DFT results

When a (010)-oriented CdHgZnTe₃ surface (Imm2) (4.5 Å thick film) is calculated with DFT-PBEsol, the surface energy is 0.22 J/m². We ran rigid-ion Morse (force field) on a (100)-oriented t-ZrO₂ surface (8.9 Å thick film) (remark: doubtful) and found that its surface energy is 2.47 J/m². Measurements on ZrO2 (tetragonal, P42/nmc) find a mean surface energy of 0.9 J/m² (powder, nanostructure, surface enthalpy, nanocrystalline, area from XRD crystallite size, oxide melt solution calorimetry). We ran r²SCAN+D3(BJ) on the (111) surface of Au (Fm-3m) (16.5 Å film) (remark: doubtful: it includes the strain energy of another functional's geometry) and found that its surface energy is 1.24 J/m². In experiments on Au (fcc, Fm-3m), the mean surface energy is 1.4 J/m² (solid surface tension). We ran DFT (LDA) on the (10-10) surface of K2ClBr (R-3m) (7.6 Å film) and found that its surface energy is 0.41 J/m². When the (001) surface of YbTe (Fm-3m) (15.6 Å film) is calculated with MACE-MPA-0 (machine-learned potential), the surface energy is 0.42 J/m². We ran DFT-PBEsol on a (010)-oriented ZrTaN₂ surface (C2/m) (6.1 Å thick film) and found that its surface energy is 2.59 J/m². When a (100)-oriented ordered W₀.₅Mo₀.₅N surface (Pnnm) (9.9 Å thick film) is calculated with DFT-PBE, the surface energy is 1.88 J/m². When the (0001) surface of beta-Ge3N4 (P63/m) (6.2 Å film) is calculated with DFT (LDA) (remark: doubtful: it includes the strain energy of another functional's geometry), the surface energy is 2.23 J/m². When a (001)-oriented theta-Al₂O₃ surface (16.5 Å thick film) is calculated with DFT-PBE, the surface energy is 1.42 J/m². As measured, Al2O3 (phase not stated) has a mean surface energy of 0.905 J/m² (polycrystal). When the (010) surface of PtPdSi2 (P21/m) (5.4 Å film) is calculated with DFT-PBE, the surface energy is 1.34 J/m². We ran DFT-PBE on a (112̄0)-oriented NiAs-type ZrTe surface (P6₃/mmc) (5.6 Å thick film) and found that its surface energy is 0.83 J/m². When a (100)-oriented TiTaSi₂ surface (Immm) (3.6 Å thick film) is calculated with DFT (LDA) (remark: doubtful: it includes the strain energy of another functional's geometry), the surface energy is 2.45 J/m². When a (112̄0)-oriented ordered TiPtGe₀.₅Si₀.₅ surface (R3m) (8.3 Å thick film) is calculated with MACE-MPA-0+D3(BJ) (machine-learned potential), the surface energy is 2.29 J/m². We ran DFT (LDA) on the (010) face of thenardite (Na₂SO₄) (9.5 Å thick film) and found that its surface energy is 0.53 J/m². When the (0001) surface of Al2S3 (R-3c) (10.9 Å film) is calculated with MACE-MPA-0 (machine-learned potential), the surface energy is 0.09 J/m². We ran PBE+D3(BJ) on the (010) surface of In2AlP3 (Imm2) (18.2 Å film) (remark: doubtful: it includes the strain energy of another functional's geometry) and found that its surface energy is 0.88 J/m². When a (001)-oriented r-TiAl₂ surface (12.1 Å thick film) is calculated with EAM (force field), the surface energy is 1.09 J/m². When a (001)-oriented AgCuSn surface (I4/mmm) (12.8 Å thick film) is calculated with DFT-r2SCAN, the surface energy is 0.51 J/m². When a (112̄0)-oriented Cr₂NCl surface (P3m1) (6.3 Å thick film) is calculated with DFT-PBEsol (remark: doubtful), the surface energy is 1.14 J/m². We ran MACE-MPA-0 (machine-learned potential) on a (112̄0)-oriented IrCo surface (R3̄m) (9.2 Å thick film) and found that its surface energy is 2.56 J/m². When a (010)-oriented NaBiS₂ surface (Fdd2) (8.7 Å thick film) is calculated with PET-MAD-S 1.6 (machine-learned potential), the surface energy is 0.30 J/m². When a (100)-oriented ordered Mg₀.₂Zn₀.₈Se₀.₂Te₀.₈ surface (Imm2) (8.7 Å thick film) is calculated with PET-OMat-S (machine-learned potential), the surface energy is 0.24 J/m². We ran DFT-PBEsol on a (112̄0)-oriented ordered Ta₀.₅Nb₀.₅C surface (P6̄m2) (7.4 Å thick film) and found that its surface energy is 2.53 J/m². We ran DFT-PBE on a (101̄1)-oriented PdNi surface (R3̄m) (7.0 Å thick film) and found that its surface energy is 1.54 J/m².